Calculated properties

| formula | symmetry | functional | modulus of rigidity [GPa] | elastic modulus (E) [GPa] | transverse contraction ratio | mass density [g/cm³] | inverse volume compressibility [GPa] | universal anisotropic index | experiment |
|---|---|---|---|---|---|---|---|---|---|
| Sc3Zr2Ni2 | C2/m | r2SCAN | 36.5 | 96.0 | 0.31 | 5.25 | 85.4 | 0.20 | - |
| τ-Ta2Ni21B6 | - | r2SCAN | 101 | 268 | 0.33 | 9.73 | 262 | 0.00 | - |
| Ca3Bi2O | Cmcm, No. 63 | r²SCAN+rVV10 | 25.9 | 65.2 | 0.26 | 5.83 | 45.4 | 0.40 | - |
| ordered RuGa0.5Al0.5 | P4/mmm, No. 123 | r2SCAN | 112 | 289 | 0.29 | 9.28 | 226 | 0.24 | - |
| ordered Hf1.5Zr0.5C | R-3m, No. 166 | r2SCAN | 66.6 | 172 | 0.29 | 10.9 | 137 | 2.7 | - |
| ScRhPt6 | P4/mmm | r2SCAN | 92.0 | 244 | 0.33 | 17.7 | 236 | 0.33 | - |
| Ni4ZnAl3 | P4/mmm, No. 123 | r2SCAN | 71.7 | 189 | 0.32 | 6.76 | 175 | 3.4 | - |
| ErAgP2Se6 | P-31c, No. 163 | r²SCAN+rVV10 | 14.4 | 36.7 | 0.27 | 5.35 | 23.5 | 1.3 | - |
| CaNi2TeO6 | R3 | r²SCAN+U | 70.6 | 184 | 0.30 | 5.52 | 153 | 0.18 | - |
| L21 Co2HfAl | - | r2SCAN | 108 | 265 | 0.23 | 9.80 | 162 | 0.07 | - |
| Ba2Ag3In2 | Cmcm, No. 63 | r2SCAN | 16.4 | 43.3 | 0.32 | 6.80 | 40.3 | 0.89 | - |
| scandium | R-3m, No. 166 | r2SCAN | 35.2 | 87.4 | 0.24 | 2.99 | 55.9 | 0.29 | Sc (P63/mmc): bulk modulus = 56.7 GPa (298 K); Sc (hcp, α, P63/mmc): Poisson's ratio = 0.279 (298 K); Sc (hexagonal, P63/mmc): Young's modulus = 74.4 GPa; Sc (α, P63/mmc): density = 2.99 g/cm³ (293 K); Sc (α, hcp, P63/mmc): shear modulus = 29.4 GPa (300 K) |
| ordered SnSe0.5S1.5 | Pmn21, No. 31 | r²SCAN+rVV10 | 21.6 | 53.5 | 0.24 | 4.76 | 24.5 | 5.1 | - |
| RuRh2Ga4 | I4/mmm, No. 139 | r2SCAN | 76.3 | 201 | 0.31 | 9.33 | 180 | 0.47 | - |
| KCeCl5 | C2/c, No. 15 | r²SCAN+rVV10 | 6.4 | 16.2 | 0.26 | 2.78 | 5.9 | 5.6 | - |
| BaNb10SiO19 | P63, No. 173 | r2SCAN | 106 | 266 | 0.25 | 6.11 | 180 | 0.13 | - |
| BaHfWN4 | P21/m, No. 11 | r2SCAN | 21.2 | 58.4 | 0.37 | 7.81 | 73.2 | 19 | - |
| Ge3F8 | P21/c | r²SCAN+rVV10 | 18.6 | 46.5 | 0.25 | 4.29 | 30.0 | 0.72 | - |
| Ba4Sr3Ca4 | C2/m, No. 12 | r2SCAN | 7.3 | 18.0 | 0.24 | 2.74 | 11.3 | 3.2 | - |
| Ca3Zn3Ga | C2/m, No. 12 | r2SCAN | 22.3 | 56.9 | 0.27 | 3.84 | 41.9 | 0.26 | - |
| ZrGeTe3 | Pnma | r²SCAN+rVV10 | 14.1 | 34.9 | 0.24 | 5.71 | 20.5 | 1.4 | - |
| Rh5InAl4 | P4/mmm | r2SCAN | 103 | 264 | 0.28 | 8.82 | 201 | 0.10 | - |
| Zr5FePb3 | P63/mcm | r2SCAN | 61.4 | 154 | 0.26 | 9.52 | 106 | 0.03 | - |
| K2Li14Pb3O14 | Immm, No. 71 | r2SCAN | 41.9 | 107 | 0.27 | 4.61 | 77.4 | 0.26 | - |